orthorhombic Sr3PbO4 (space group Amm2), (100) in-plane biaxial strain of +1.5% | PBEsol (remark: without LO-TO splitting) | highest Γ-point phonon frequency 288 1/cm
cubic ordered VGe0.25Sn0.75 (space group P-43m) | r²SCAN+rVV10 (remark: not the ground state) | formation enthalpy 1.13 eV atom⁻¹
trigonal W3MoS3Se5 (space group P3m1), pressurized to 4.5 GPa | PET-MAD-S 1.6+D3(BJ) (machine-learned potential) | lowest ω_opt(Γ) (< 0 if imaginary) 14.09 1/cm
trigonal AuGeSb (space group P3m1) | r2SCAN | compression modulus 82 GPa
monoclinic K3NaN4F2 (space group Cm) | r2SCAN | mean density of states in a window of roughly ±0.2 eV centred on E_F 0.442 states/eV per atom
orthorhombic TaV2Mo3 (space group Cmmm) | PBEsol | compression modulus 242 GPa
BiSbGeO5 (space group Cm), +0.8% uniaxial strain along [001] | PBEsol | lowest ω_opt(Γ) (< 0 if imaginary) 44.44 1/cm | orientationally averaged electronic relative permittivity ε_r,∞ 5.308 | orientationally averaged refractive index in the long-wavelength limit 2.304
tetragonal Sc2NiTl (space group P4/mmm) | MACE-MPA-0 (machine-learned potential) | G_VRH 35.17 GPa | polycrystalline Young's modulus (Hill) 91.44 GPa | elastic tensor component C11 133.6 GPa | elastic tensor component C12 40.83 GPa | elastic tensor component C13 60.62 GPa | elastic tensor component C33 96.84 GPa